[DFT-r2SCAN] Nb2SrO4 in Pbcm: total magnetic moment per atom = 0.00 μ_B/atom
[r2SCANh] tetragonal lithium metaborate: total magnetic moment per atom = 0.00 μ_B/atom